Relaxed structures from a DFT study of Ir(C2H4)2(acac) adsorbed on Ir(111) precovered with 5.6 CO per nm²

They can include metastable forms and reference structures, such as a clean host or a free molecule. Learned potentials proposed many of the starting structures, and made any amorphous part.

A slab (C18H15Ir151O11, net moment 0.3 μB), relaxed in rev-vdW-DF2 with the first 100 atoms held:
195
Lattice="13.643 0 0 -6.8215 11.8152 0 0 0 32.5" pbc="T T F"
Ir 1.364 0.788 6
Ir 4.093 0.788 6
Ir 6.821 0.788 6
Ir 9.55 0.788 6
Ir 12.279 0.788 6
Ir 0 3.151 6
Ir 2.729 3.151 6
Ir 5.457 3.151 6
Ir 8.186 3.151 6
Ir 10.914 3.151 6
Ir -1.364 5.514 6
Ir 1.364 5.514 6
Ir 4.093 5.514 6
Ir 6.822 5.514 6
Ir 9.55 5.514 6
Ir -2.729 7.877 6
Ir 0 7.877 6
Ir 2.729 7.877 6
Ir 5.457 7.877 6
Ir 8.186 7.877 6
Ir -4.093 10.24 6
Ir -1.364 10.24 6
Ir 1.364 10.24 6
Ir 4.093 10.24 6
Ir 6.822 10.24 6
Ir 0 0 8.228
Ir 2.729 0 8.228
Ir 5.457 0 8.228
Ir 8.186 0 8.228
Ir 10.914 0 8.228
Ir -1.364 2.363 8.228
Ir 1.364 2.363 8.228
Ir 4.093 2.363 8.228
Ir 6.822 2.363 8.228
Ir 9.55 2.363 8.228
Ir -2.729 4.726 8.228
Ir 0 4.726 8.228
Ir 2.729 4.726 8.228
Ir 5.457 4.726 8.228
Ir 8.186 4.726 8.228
Ir -4.093 7.089 8.228
Ir -1.364 7.089 8.228
Ir 1.364 7.089 8.228
Ir 4.093 7.089 8.228
Ir 6.821 7.089 8.228
Ir -5.457 9.452 8.228
Ir -2.729 9.452 8.228
Ir 0 9.452 8.228
Ir 2.729 9.452 8.228
Ir 5.457 9.452 8.228
Ir 0 1.575 10.456
Ir 2.729 1.575 10.456
Ir 5.457 1.575 10.456
Ir 8.186 1.575 10.456
Ir 10.914 1.575 10.456
Ir -1.364 3.938 10.456
Ir 1.364 3.938 10.456
Ir 4.093 3.938 10.456
Ir 6.822 3.938 10.456
Ir 9.55 3.938 10.456
Ir -2.729 6.301 10.456
Ir 0 6.301 10.456
Ir 2.729 6.301 10.456
Ir 5.457 6.301 10.456
Ir 8.186 6.301 10.456
Ir -4.093 8.665 10.456
Ir -1.364 8.665 10.456
Ir 1.364 8.665 10.456
Ir 4.093 8.665 10.456
Ir 6.821 8.665 10.456
Ir -5.457 11.027 10.456
Ir -2.729 11.027 10.456
Ir 0 11.027 10.456
Ir 2.729 11.027 10.456
Ir 5.457 11.027 10.456
Ir 1.364 0.788 12.684
Ir 4.093 0.788 12.684
Ir 6.821 0.788 12.684
Ir 9.55 0.788 12.684
Ir 12.279 0.788 12.684
Ir 0 3.151 12.684
Ir 2.729 3.151 12.684
Ir 5.457 3.151 12.684
Ir 8.186 3.151 12.684
Ir 10.914 3.151 12.684
Ir -1.364 5.514 12.684
Ir 1.364 5.514 12.684
Ir 4.093 5.514 12.684
Ir 6.822 5.514 12.684
Ir 9.55 5.514 12.684
Ir -2.729 7.877 12.684
Ir 0 7.877 12.684
Ir 2.729 7.877 12.684
Ir 5.457 7.877 12.684
Ir 8.186 7.877 12.684
Ir -4.093 10.24 12.684
Ir -1.364 10.24 12.684
Ir 1.364 10.24 12.684
Ir 4.093 10.24 12.684
Ir 6.822 10.24 12.684
Ir 2.722 0.017 14.909
Ir 5.459 0.005 14.886
Ir 8.189 0.006 14.895
Ir -1.366 2.37 14.898
Ir 1.37 2.359 14.897
Ir 4.085 2.358 14.899
Ir 6.839 2.371 14.931
Ir 9.537 2.363 14.904
Ir -2.718 4.729 14.932
Ir -0.018 4.727 14.909
Ir 2.727 4.734 14.895
Ir 5.462 4.721 14.897
Ir 8.179 4.714 14.909
Ir -4.088 7.081 14.899
Ir -1.369 7.073 14.905
Ir 1.374 7.092 14.932
Ir 4.076 7.087 14.908
Ir 6.82 7.093 14.896
Ir -2.732 9.448 14.889
Ir 0.011 9.443 14.9
Ir 2.721 9.44 14.906
Ir 8.162 9.445 14.911
Ir 5.464 9.458 14.929
Ir 4.096 11.809 14.901
Ir 6.809 11.803 14.902
Ir 0.004 1.571 17.049
Ir 10.916 1.578 17.047
Ir 1.368 3.939 17.048
Ir 4.092 3.933 17.043
Ir 5.458 6.301 17.045
Ir 8.188 6.298 17.05
Ir 5.445 1.55 17.062
Ir 9.546 3.936 17.067
Ir -0.004 6.299 17.068
Ir -4.078 8.691 17.056
Ir -1.382 8.69 17.059
Ir 4.085 8.664 17.065
Ir -5.444 11.027 17.066
Ir -2.723 11.023 17.062
Ir -0.025 11.033 17.054
Ir 2.73 11.025 17.05
Ir 2.733 1.572 17.299
Ir 8.195 1.555 17.303
Ir -1.35 3.921 17.308
Ir 6.811 3.961 17.308
Ir -2.737 6.335 17.309
Ir 2.738 6.282 17.306
Ir 6.834 8.645 17.299
Ir 1.35 8.691 17.3
Ir 5.45 11.053 17.307
C 8.327 1.408 19.135
C 2.695 1.771 19.124
C -1.235 3.735 19.136
C 6.675 4.086 19.14
C 2.841 6.088 19.136
C -2.807 6.459 19.144
C 6.802 8.396 19.126
C 1.276 8.812 19.138
C 5.391 11.211 19.142
H -3.467 9.666 19.854
H -1.57 10.754 19.882
O 8.412 1.319 20.286
O 2.668 1.942 20.27
O -1.159 3.609 20.286
O 6.579 4.162 20.292
O 2.906 5.955 20.285
O -2.843 6.54 20.299
O 6.753 8.219 20.269
O 1.233 8.882 20.292
H -5.059 10.478 20.293
O 5.36 11.32 20.295
C -4.133 10.014 20.655
H 5.858 0.389 20.847
C -1.42 11.21 20.868
H -1.326 9.313 21.94
C -4.099 9.406 21.933
C -1.285 10.403 22.023
Ir -3.193 11.318 22.01
H -3.411 8.582 22.13
H -0.435 1.655 22.299
O 1.773 0.122 22.566
H -4.997 9.422 22.556
H 5.119 3.78 22.73
O 4.477 1.185 22.776
H -0.704 10.773 22.874
C 1.5 1.266 23.097
C 0.033 1.519 23.287
C 3.825 2.181 23.276
C 2.437 2.245 23.454
C 4.689 3.351 23.649
H 13.203 0.641 23.748
H -0.16 2.412 23.892
H 2.043 3.163 23.886
H 4.129 4.129 24.178
H 5.53 3.009 24.267

A slab (C18H15Ir151O11), relaxed in rev-vdW-DF2 with the first 100 atoms held:
195
Lattice="13.643 0 0 -6.8215 11.8152 0 0 0 32.5" pbc="T T F"
Ir 1.364 0.788 6
Ir 4.093 0.788 6
Ir 6.821 0.788 6
Ir 9.55 0.788 6
Ir 12.279 0.788 6
Ir 0 3.151 6
Ir 2.729 3.151 6
Ir 5.457 3.151 6
Ir 8.186 3.151 6
Ir 10.914 3.151 6
Ir -1.364 5.514 6
Ir 1.364 5.514 6
Ir 4.093 5.514 6
Ir 6.822 5.514 6
Ir 9.55 5.514 6
Ir -2.729 7.877 6
Ir 0 7.877 6
Ir 2.729 7.877 6
Ir 5.457 7.877 6
Ir 8.186 7.877 6
Ir -4.093 10.24 6
Ir -1.364 10.24 6
Ir 1.364 10.24 6
Ir 4.093 10.24 6
Ir 6.822 10.24 6
Ir 0 0 8.228
Ir 2.729 0 8.228
Ir 5.457 0 8.228
Ir 8.186 0 8.228
Ir 10.914 0 8.228
Ir -1.364 2.363 8.228
Ir 1.364 2.363 8.228
Ir 4.093 2.363 8.228
Ir 6.822 2.363 8.228
Ir 9.55 2.363 8.228
Ir -2.729 4.726 8.228
Ir 0 4.726 8.228
Ir 2.729 4.726 8.228
Ir 5.457 4.726 8.228
Ir 8.186 4.726 8.228
Ir -4.093 7.089 8.228
Ir -1.364 7.089 8.228
Ir 1.364 7.089 8.228
Ir 4.093 7.089 8.228
Ir 6.821 7.089 8.228
Ir -5.457 9.452 8.228
Ir -2.729 9.452 8.228
Ir 0 9.452 8.228
Ir 2.729 9.452 8.228
Ir 5.457 9.452 8.228
Ir 0 1.575 10.456
Ir 2.729 1.575 10.456
Ir 5.457 1.575 10.456
Ir 8.186 1.575 10.456
Ir 10.914 1.575 10.456
Ir -1.364 3.938 10.456
Ir 1.364 3.938 10.456
Ir 4.093 3.938 10.456
Ir 6.822 3.938 10.456
Ir 9.55 3.938 10.456
Ir -2.729 6.301 10.456
Ir 0 6.301 10.456
Ir 2.729 6.301 10.456
Ir 5.457 6.301 10.456
Ir 8.186 6.301 10.456
Ir -4.093 8.665 10.456
Ir -1.364 8.665 10.456
Ir 1.364 8.665 10.456
Ir 4.093 8.665 10.456
Ir 6.821 8.665 10.456
Ir -5.457 11.027 10.456
Ir -2.729 11.027 10.456
Ir 0 11.027 10.456
Ir 2.729 11.027 10.456
Ir 5.457 11.027 10.456
Ir 1.364 0.788 12.684
Ir 4.093 0.788 12.684
Ir 6.821 0.788 12.684
Ir 9.55 0.788 12.684
Ir 12.279 0.788 12.684
Ir 0 3.151 12.684
Ir 2.729 3.151 12.684
Ir 5.457 3.151 12.684
Ir 8.186 3.151 12.684
Ir 10.914 3.151 12.684
Ir -1.364 5.514 12.684
Ir 1.364 5.514 12.684
Ir 4.093 5.514 12.684
Ir 6.822 5.514 12.684
Ir 9.55 5.514 12.684
Ir -2.729 7.877 12.684
Ir 0 7.877 12.684
Ir 2.729 7.877 12.684
Ir 5.457 7.877 12.684
Ir 8.186 7.877 12.684
Ir -4.093 10.24 12.684
Ir -1.364 10.24 12.684
Ir 1.364 10.24 12.684
Ir 4.093 10.24 12.684
Ir 6.822 10.24 12.684
Ir 0.001 -0.001 14.897
Ir -1.365 2.363 14.91
Ir 1.362 2.359 14.881
Ir 4.097 2.369 14.887
Ir 6.815 2.375 14.892
Ir 9.544 2.369 14.865
Ir -0.002 4.723 14.884
Ir 2.737 4.731 14.915
Ir 8.168 4.731 14.908
Ir 10.905 4.731 14.892
Ir -1.374 7.102 14.888
Ir 1.373 7.085 14.889
Ir 4.092 7.07 14.927
Ir 9.537 7.099 14.912
Ir -0.01 9.448 14.887
Ir 5.466 9.44 14.917
Ir 8.189 9.43 14.923
Ir 2.738 9.458 14.909
Ir -4.085 11.795 14.899
Ir -1.372 11.811 14.89
Ir 1.372 11.809 14.899
Ir 4.086 11.812 14.917
Ir 5.451 4.723 14.959
Ir 6.833 7.081 14.96
Ir -2.715 9.456 14.954
Ir 2.678 1.565 17.035
Ir 5.48 1.557 17.038
Ir 8.213 1.564 17.044
Ir 1.312 3.899 17.041
Ir 9.568 3.893 17.034
Ir -2.699 6.286 17.04
Ir -0.028 6.276 17.026
Ir 1.382 8.691 17.039
Ir 0.026 11.046 17.043
Ir -0.012 1.571 17.14
Ir 10.922 1.575 17.113
Ir 4.07 8.683 17.054
Ir -5.456 11.05 17.053
Ir 5.464 11.068 17.073
Ir -1.38 3.954 17.151
Ir 2.719 11.045 17.237
Ir 4.037 3.869 17.287
Ir 6.835 3.871 17.283
Ir 2.66 6.311 17.29
Ir 5.424 6.308 17.259
Ir 8.234 6.266 17.275
Ir -1.299 8.65 17.296
Ir -4.071 8.679 17.26
Ir 6.796 8.708 17.286
Ir -2.711 11.094 17.302
C 3.784 3.522 19.085
C 6.837 3.667 19.11
C 8.547 6.063 19.083
C 2.228 6.202 19.077
C 5.307 6.247 19.096
C -0.886 8.596 19.092
C -3.885 8.749 19.096
C 6.837 8.729 19.125
C -2.584 11.444 19.108
C -1.623 3.944 19.247
Ir 12.335 0.841 19.351
C 2.581 11.033 19.433
H 10.943 3.887 19.478
H -1.254 4.921 19.612
H 1.628 10.529 19.636
H -5.873 11.139 19.812
C -0.875 2.823 19.902
H 0.214 2.999 19.876
C 3.705 10.224 19.931
O 4.897 10.606 19.85
H 1.359 1.103 19.984
C 0.62 0.314 20.145
C 9.404 0.523 20.138
H 7.285 0.839 20.133
O 3.609 3.29 20.208
O 8.753 5.926 20.216
O 1.93 6.101 20.196
O -0.593 8.59 20.216
O -3.751 8.809 20.244
O -2.481 11.68 20.24
O 10.421 1.234 20.322
O 6.789 3.564 20.264
O 5.224 6.184 20.251
H 2.508 8.489 20.348
O 6.913 8.688 20.281
C 3.393 9.005 20.736
C 8.136 0.908 20.829
H 4.249 8.328 20.811
H -1.196 2.798 20.961
C 13.348 0.42 21.228
H 8.206 1.91 21.258
H 7.942 0.175 21.632
H 6.127 11.327 21.683
H 3.138 9.347 21.757
H -0.252 1.288 21.886
